Calculated properties

Compound	System	Functional	Remark	Result
amorphous Si3N4, surface groups: 4.3 NH2/nm² + 4.3 NH/nm²	reaction N-H* + Rh(acac)3 → N-Rh(acac)2* + Hacac (Rh(acac)3 = tris(acetylacetonato)rhodium), surface cell area 2.33 nm²	ωB97M-V//r²SCAN+rVV10	r2SCAN+rVV10 missed its lab check on barriers; a lower path may exist; its edge-sharing tetrahedra may be unusually reactive; one patch of a glass that a learned potential made; the slab has a lower form	activation energy E_a referenced to the adsorbed state 1.64 eV; saddle-point energy relative to the isolated reactants 0.46 eV
dried non-crystalline SiO2 featuring exposed, strained Si sites and free OH groups at an areal density of 1.4 nm⁻²	reaction C6H6N* + H2 → aniline + H* at a full inhibitor layer of aniline (bound by aniline → C6H6N* + H*; 1.4 per nm²), surface cell area 1.45 nm²	rev-vdW-DF2//r²SCAN+rVV10	r2SCAN+rVV10 missed its lab check on layers' densities and losses; a higher saddle may lie on the way; a lower path may exist; one patch of a glass that a learned potential made; the slab has a lower form	activation energy E_a referenced to the adsorbed state 2.32 eV; saddle-point energy relative to the isolated reactants 2.25 eV
bare a-Al2O3	reaction Ru(dmbd)(CO)3 → RuC9H10O3* (in which its C bonds to the surface's O; Ru(dmbd)(CO)3 = tricarbonyl(2,3-dimethylbutadiene)ruthenium), surface cell area 1.11 nm²	HSE06-D3(BJ)//r²SCAN+rVV10	r2SCAN+rVV10 missed its lab check on barriers; one patch of a glass that a learned potential made	activation energy E_a referenced to the adsorbed state 0.37 eV; saddle-point energy relative to the isolated reactants -0.88 eV
bare TiN(100)	reaction C4H7O* + H2 → butanal + H* at a full inhibitor layer of butanal (bound by butanal → C4H7O* + ½ H2; 5.6 per nm²), 1.78 nm² cell	rev-vdW-DF2//r²SCAN+rVV10	r2SCAN+rVV10 missed its lab check on layers' densities and losses	activation energy E_a referenced to the adsorbed state 0.80 eV; saddle-point energy relative to the isolated reactants 0.76 eV; ΔE_r for forming the adsorbed products from the non-interacting reactants 0.58 eV; overall energy change of reaction from isolated reactants to isolated products 1.54 eV; desorption energy E_des of the gas-phase product 0.96 eV
bare cubic TaN(100), distorted	reaction HfCl4 → HfCl3* + Cl* at a full inhibitor layer of pyridine (bound by pyridine → C5H4N* + ½ H2; 5.2 per nm²), 1.54 nm² cell	r²SCAN+rVV10	not checked against measurements; from a constrained structure, not a true saddle; its electronic state is in doubt; the ideal slab's distortion is peculiar to this cell; the reference layer relaxed to a lower form; the top may be a constrained point on the way into the layer	activation energy E_a referenced to the adsorbed state 2.23 eV
amorphous HfO2 film surface with an areal OH density of 6.7/nm²	reaction Si3H8 → SiH(SiH3)2* + H*, surface cell area 1.19 nm²	HSE06-D3(BJ)//r²SCAN+rVV10	r2SCAN+rVV10 missed its lab check on barriers; one patch of a glass that a learned potential made	activation energy E_a referenced to the adsorbed state 1.15 eV; saddle-point energy relative to the isolated reactants 0.11 eV
Si0.5Ge0.5(100)-(2×1), with one H on each dimer atom	reaction MoF6 → MoF5* + F* (opening one of the surface's Si-Ge bonds), 1.22 nm² cell	r²SCAN+rVV10	this method missed its lab check on barriers; a spin crossing wasn't calculated; an electron probably moves on adsorption; from a constrained structure, not a true saddle; its electronic state is in doubt; one random arrangement of the alloy; the path was followed in a higher electronic state	activation energy E_a referenced to the adsorbed state 0.78 eV
clean tungsten (110) surface	reaction Mo(C6H6)2 → C12H11Mo* + H* (by C-H scission) at a full inhibitor layer of aniline (bound by aniline → C6H6N* + ½ H2; 2.7 per nm²), surface cell area 1.48 nm²	r²SCAN+rVV10	not checked against measurements; the inhibitors move aside, over an unknown barrier	activation energy E_a referenced to the adsorbed state 1.25 eV
bare Ru(0001)	reaction C8H10N* + H2 → PhNMe2 + H* at a full inhibitor layer of N,N-dimethylaniline (bound by PhNMe2 → C8H10N* + ½ H2; 1.9 per nm²), 1.57 nm² cell	optB88-vdW//r²SCAN+rVV10	r2SCAN+rVV10 missed its lab check on layers' densities and losses; a lower path may exist; the saddle may be that of another motion	activation energy E_a referenced to the adsorbed state 0.47 eV; saddle-point energy relative to the isolated reactants 0.35 eV; highest barrier measured from an on-path minimum 0.93 eV
Si(100)-(2×1), with one H on each dimer atom, carrying the product of Si-H* + Mo(NMe2)4 → Si-Mo(NMe2)3* + HNMe2	reaction Mo(NMe2)3* + H2 → MoH(NMe2)2* + HNMe2, surface cell area 1.18 nm²	HSE06-D3(BJ)//r²SCAN+rVV10	not checked against measurements; a lower path may exist; the precursor's own reaction is doubtful	activation energy E_a referenced to the adsorbed state 1.04 eV; saddle-point energy relative to the isolated reactants 0.91 eV
bare Cu(111)	reaction Ru(C6H6)(chd) → Ru(chd)* + C6H6* (Ru(C6H6)(chd) = (benzene)(1,3-cyclohexadiene)ruthenium), 0.88 nm² cell	r²SCAN+rVV10	this method missed its lab check on barriers; from a constrained structure, not a true saddle	activation energy E_a referenced to the adsorbed state 1.81 eV; saddle-point energy relative to the isolated reactants 0.86 eV
amorphous Ta2O5 film surface with an areal OH density of 4.7/nm²	reaction C2H5O* + H2O → EtOH + OH* at a full inhibitor layer of ethanol (bound by EtOH + OH* → C2H5O* + H2O; 4.7 per nm²), surface cell area 1.27 nm²	rev-vdW-DF2//r²SCAN+rVV10	r2SCAN+rVV10 missed its lab check on layers' densities and losses; one patch of a glass that a learned potential made; the slab has a lower form	activation energy E_a referenced to the adsorbed state 0.64 eV; saddle-point energy relative to the isolated reactants 0.04 eV; ΔE_r for forming the adsorbed products from the non-interacting reactants -0.19 eV; overall energy change of reaction from isolated reactants to isolated products 0.32 eV; desorption energy E_des of the gas-phase product 0.51 eV